formula & system & theory & heat of solution of Sn on Ge's site [eV] & heat of solution of Sn on Ge's site at saturation [eV] & change of volume by one atom of Sn on Ge's site [Å³] & binding energy of Sn on Ge's site with a vacancy [eV] \\
\hline
Ti3P-type GeTa$_{3}$ & isolated Sn solute atom & DFT-r2SCAN & 0.66 & 1.00 & 7.8 & 0.62 \\